compound	symmetry	case	method	remark	result
Tl₃AsSe₂S	Cm	-	DFT-PBEsol	-	electron effective mass 0.29 m0
PbZnO₂	P4mm	two-dimensional structure, 2-layer stack	DFT (r2SCAN)	doubtful	electron affinity χ 2.84 eV
ordered In₀.₈Al₀.₂P₀.₆As₀.₄	Cm	-	DFT-PBEsol	-	shortest interatomic contact 2.371 Å
ordered Sc₀.₇₅Ga₀.₂₅N	Cmmm	-	PET-OMat-S (machine-learned potential)	-	cell volume per atom 11.2 Å^3/atom
BiSbTe3	C2/m	sheet, 1 layer	hybrid DFT (HSE06)	-	theoretical Eg 1.28 eV
TaNbN(112̄0)	P3m1	t_film = 7.8 Å	DFT-PBEsol	-	electron work function 3.69 eV
Ti₂NF₂Br	Pmmm	Te_{Br} center, 16.7% Te-doped	DFT-PBEsol	-	DOS within ~0.4 eV of EF 0.369 states/eV per atom
K₂BiSbTe₄(010)	C2/m	t_film = 11.2 Å	DFT-PBEsol	-	specific surface energy 0.37 J/m^2
Au₂InSnBi₂	R3m	As_{Bi} center (site 1 of 2), 12.5% As-doped	DFT-PBEsol	-	DOS within ~0.4 eV of EF 0.411 states/eV per atom
ordered In₀.₅Ga₀.₅P₀.₅As₀.₅	Cm	-	DFT-PBEsol	-	unit-cell parameter a 21.10 Å; b 4.060 Å; unit-cell edge length c 6.726 Å; ρ_calc 5.022 g/cm3; average nearest-neighbour interatomic distance 2.448 Å; β angle of the conventional unit cell 90.00 °
GeSiN₂O(010)	Cm	t_film = 9.0 Å	r2SCAN+rVV10	-	electron affinity χ 4.39 eV
ordered BiSbSe₀.₇₅S₀.₇₅Te₁.₅	Pm	-	DFT (LDA)	doubtful: it includes the strain energy of another functional's geometry	ΔH_mix relative to Bi₂Sb₂S₃Te₃ (R3m) and Bi₂Sb₂Se₃Te₃ (R3m) 4.399 meV atom⁻¹